Calculated properties

monoclinic RhAgF₆ (space group P2₁/c, monoclinic) was studied in r2SCAN, where its formation energy equals -1.58 eV atom⁻¹.
Within r2SCAN, orthorhombic Sn₂AlInSr₃ (space group Imm2, orthorhombic) is found to have a formation energy of -0.66 eV atom⁻¹.
Within r2SCAN, tetragonal Nb₄Ca₂NaRbO₁₃ (space group P4/mmm, tetragonal) is found to have a formation energy of -2.94 eV atom⁻¹.
Within r2SCAN, Rb4PoO5 (space group P-1) is found to have a formation energy of -1.35 eV atom⁻¹.
Tb2Pt7In16 (space group Cmmm) was studied in r2SCAN, where its formation energy equals -0.66 eV atom⁻¹.
Within r2SCAN, orthorhombic CoSc₄Se (space group Pnma, orthorhombic) is found to have a formation energy of -0.66 eV atom⁻¹.
Within r2SCAN, tetragonal Cu₃Si (space group I4/mmm, tetragonal) is found to have a formation energy of -0.04 eV atom⁻¹. Experimentally, Cu3Si (phase not stated) has a formation enthalpy of -13.6 kJ/mol.
orthorhombic Nb₃GeN (space group Cmcm, orthorhombic) was studied in r2SCAN, where its formation energy equals -0.84 eV atom⁻¹.
monoclinic AuAc₄S₇ (space group C2/m, monoclinic) was studied in r2SCAN+rVV10, where its formation energy equals -2.11 eV atom⁻¹.
monoclinic FeCs₄O₄ (space group P2₁/c, monoclinic) was studied in r2SCAN+U, where its formation energy equals -1.51 eV atom⁻¹.
BaAc2I8 (space group C2/m) was studied in r2SCAN+rVV10, where its formation energy equals -1.85 eV atom⁻¹.
tetragonal RhLaN (space group P4₂/mmc, tetragonal) was studied in r2SCAN, where its formation energy equals -1.01 eV atom⁻¹.
Within r2SCAN, monoclinic NbTiNaSe₄ (space group Cm, monoclinic) is found to have a formation energy of -1.21 eV atom⁻¹.
Within r2SCAN, Ba2Eu2ZnPtO8 (space group Pnma) is found to have a formation energy of -2.42 eV atom⁻¹.
rhombohedral Al₂Pt₇Ca₃ (space group R-3m, rhombohedral) was studied in r2SCAN, where its formation energy equals -1.07 eV atom⁻¹.
orthorhombic PbTl₂CsCl₅ (space group Immm, orthorhombic) was studied in r2SCAN+rVV10, where its formation energy equals -1.49 eV atom⁻¹.